Simulation summary

Q: What does LDA give for NaTlCdS2 (C2/m)?
A: The calculated smallest direct gap is 1.088 eV.

Q: What does HSE06 give for CuAl (Amm2)?
A: The calculated band gap E_g is 0.00 eV.
When CuAl (body-centered orthorhombic) is measured, the band gap is 0 eV (metallic, no gap).

Q: What does PBEsol give for Na2LiInCl6 (R3)?
A: The electron band mass is 0.77 m_e.

Task: estimate the optB88-vdW result for Mg2Al3GaO8 (Cm).
Answer: calculated band gap E_g 4.02 eV

Q: What does PET-OMAD-S (machine-learned potential) give for Ni2Sn3 (P6_3/mmc)?
A: The atomic volume is 18.4 Å^3/atom.

Task: estimate the r2SCAN result for Zr3TaC2N2 (R-3m) (-1.5% biaxial strain in the (0001) plane).
Answer: density of electronic states g(E) within roughly 0.2 eV on either side of the Fermi level 0.289 states/eV per atom, strain energy per atom 9.129 meV atom⁻¹ and mean in-plane stress σ_∥ (positive = tensile) -8.281 GPa

Q: What does HSE06+D3(BJ) give for Hg2SbI2 (P-1)?
A: The lowest zone-center optical phonon frequency (negative if imaginary) is 24.60 cm^-1.

Task: estimate the rMS-RPBEl result for Nb3TiMo4 (P4/mmm).
Answer: density of electronic states g(E) within roughly 0.2 eV on either side of the Fermi level 0.925 states/eV per atom